Task: estimate the r²SCAN result for anti-La2O3-type Mg3N2.
Answer: magnetic moment per atom 0.00 μ_B/atom

Q: What does r²SCAN give for Cu2WO4 (space group No. 2)?
A: The self-trapped hole level depth is 0.34 eV and the stabilisation energy of the self-trapped hole relative to the delocalised hole is 0.149 eV.

Task: estimate the r²SCAN result for the (100) surface of Nb6GaSn (space group Pm-3) (remark: on the Nb side of (100), next to Nb).
Answer: r2SCAN dissociative adsorption energy of H2O (adjacent fragments) -2.39 eV

Q: What does r2SCAN+rVV10 give for La2N (space group No. 166)?
A: The formation energy is -1.05 eV/atom.